DFT results

Formula	Space group	Case	Method	Remark	Calculated band gap [eV]
hexagonal MnPd3	P63/mmc	-	r²SCAN+rVV10	-	0.00
trigonal ZrSnS2Se2	P-3m1	in the TiSnS2Se2 lattice	HSE06+D3	-	0.90
rhombohedral RbIBr2	R-3m	+2.4% uniaxial deformation along [0001]	HSE06	-	3.00
tetragonal Pu3Sn	P4mm	-	GGA-PBEsol	-	0.00
orthorhombic MnGe2SeTe2	Immm	-	GGA-PBEsol	not the ground state	0.00
InBN2	P3m1	on the lattice of GaBN2	HSE06	-	2.80
cubic Ba2PbUO6	Fm-3m	-	HSE06	-	2.53
trigonal LiSmPd2P2	P-3m1	-	PBEsol+SOC	-	0.00
monoclinic C10H2Cl2O2S2	C2/c	-	DD-r²SCANH	-	2.44
monoclinic C5H8F4N2O	C2/c	at a pressure of 1 GPa	mBEEF	-	4.96
triclinic C4H8N2O2Se	P-1	-	HISS	-	3.74
orthorhombic CoPt3Ni3	Imm2	-	HISS	-	0.00